Simulation summary

With PBE0-D3(BJ), we obtain for the gas-phase reaction GeMe3 → GeMe2 + Me a Ge-L bond length in the reactant (L = leaving ligand, bound through C) of 1.962 angstrom, a sum of Wiberg-Mayer bond orders to the leaving ligand of 0.94, a relaxed force constant (1/compliance constant) of the scissile bond of 238 N/m, a q_Bader(LG), reactant (LG = leaving group) of -0.37 e and an electronic bond dissociation energy without fragment relaxation of 277 kJ/mol.